[r2SCAN+D3(BJ)-ATM] monoclinic Br4 Cs6 I4 K1 Rb1 (#12) (remark: doubtful: it includes the strain energy of another functional's geometry): Cs₃RbBr₂I₂–Cs₃KBr₂I₂ mixing energy (R3̄m endmembers as reference) = 0.368 meV/atom